Computed values

| formula | system | functional | remark | barrier for the whole wall to move one step [mJ/m²] |
|---|---|---|---|---|
| the 180° domain wall on (110) in tetragonal KNbO3 | at -3% biaxial strain across the polar axis | r2SCAN+rVV10 | not checked against measurements; the path didn't fully converge | 217.5 |